First-principles data

Mn7 S10 Sb2 (C2) by r2SCAN+rVV10 -> formation enthalpy -0.9 eV atom⁻¹
O5 Rb2 Ti2 (C2/m) by r2SCAN+rVV10 -> formation enthalpy -2.9 eV atom⁻¹
Au1 Br6 Cu1 Rb2 (C2/m) by HSE06 hybrid DFT -> formation enthalpy -1.0 eV atom⁻¹
O2 Zr15 (P-3) by r2SCAN meta-GGA -> formation enthalpy -0.7 eV atom⁻¹
K1 Ni1 Sb1 (P6_3/mmc) by r2SCAN+rVV10 -> formation enthalpy -0.1 eV atom⁻¹
Ca2 Mn1 Ni1 O6 (R3) by r2SCAN+U -> formation enthalpy -2.1 eV atom⁻¹
Hf2Mn3Fe (P63/mmc) by r2SCAN meta-GGA -> formation enthalpy -0.1 eV atom⁻¹
double perovskite Ba2CaWO6 (Fm-3m) by r2SCAN+U -> formation enthalpy -3.1 eV atom⁻¹
Mg2AlSi2N5 (Cc) by r2SCAN meta-GGA -> formation enthalpy -1.3 eV atom⁻¹
Ge1 Na2 O3 (Cmc2_1) by r2SCAN+U -> formation enthalpy -2.0 eV atom⁻¹
Ba2 S6 Zr1 (P4_2/nmc) by r2SCAN+rVV10 -> formation enthalpy -1.7 eV atom⁻¹
N3 Nb1 Ta2 (P-62m) by r2SCAN meta-GGA -> formation enthalpy -1.3 eV atom⁻¹